DFT results

formula & space group & case & method & remark & calculated band gap [eV] \\
\hline
rhombohedral Ca₂AsPS₆ & No. 146 & -0.5% biaxial strain in the (0001) plane & HSE12 & - & 3.79 \\
rhombohedral In₂Bi₂STe₅ & No. 160 & - & LDA & doubtful: the gap is so narrow that the bands may be crossed or inverted & 0.08 \\